First-principles data

[PBE0-D3(BJ)//ωB97X-D3(BJ)] gas-phase dissociative electron attachment e⁻ + Si(CH2tBu)Cl3 → SiCl3⁻ + CH2tBu (remark: not checked against measurements): thermochemical onset at 0 K = 0.90 eV